Computed values

We ran DFT-r2SCAN on orthorhombic Li4PdCd in #63 and found that its ε2^inter(3 eV) is 5.3 and its ε2^inter(5 eV) is 1.7.